Computed values

Calculations on an intermediate of the gas-phase abstraction NiCl2 + SiH3 → NiCl + SiH3Cl (doublet, with both the old and the new bonds) with r²SCAN-D4//ωB97X-D3(BJ) (remark: not checked against measurements) yield an enthalpy minus the summed enthalpies of the isolated reactants, all at 298 K of -161.6 kJ/mol.
With r²SCAN-D4//ωB97X-D3(BJ), we obtain for the pre-reaction complex of the gas-phase reaction Si(OCH3)3(CH2CH2CH3) + SiH(OSiH3)3 → Si(OCH3)2(CH2CH2CH3)(Si(OSiH3)3) + CH3OH (singlet; second reactant: a molecular model of a hydride; surface modeled: silica) (remark: not checked against measurements) an enthalpy minus the summed enthalpies of the isolated reactants, all at 298 K of -33.9 kJ/mol.